Simulation summary

- HCl* dissociation into Cl* and H* on F-precovered, Si-terminated tetragonal MoSi2(112) (9.7 F/nm²), surface cell area 1.24 nm²: harmonic transition-state theory on r²SCAN+rVV10//rev-vdW-DF2 (remark: the same calculation in rev-vdW-DF2 missed its lab check on clean surfaces' barriers; the surface itself rearranges; may include a further rebuilding of the surface) decadic logarithm of the forward rate coefficient in s⁻¹ at 200 °C 6.4, decadic logarithm of the forward rate coefficient in s⁻¹ at 300 °C 7.3, decadic logarithm of the forward rate coefficient in s⁻¹ at 400 °C 7.9
- Mo(111) surface reaction cyclo[C(CC)CCHCHCHCH](ad) → cyclo[CCCHCHCHCH](ad) + C2(ad): harmonic transition-state theory on r²SCAN+rVV10//rev-vdW-DF2 (remark: the same calculation in rev-vdW-DF2 missed its lab check on barriers) decadic logarithm of the forward rate coefficient in s⁻¹ at 200 °C 5.1, decadic logarithm of the forward rate coefficient in s⁻¹ at 300 °C 6.5, decadic logarithm of the forward rate coefficient in s⁻¹ at 400 °C 7.5, log10 of the reverse rate constant in s⁻¹ at 300 °C, per site at unit coverages 0.2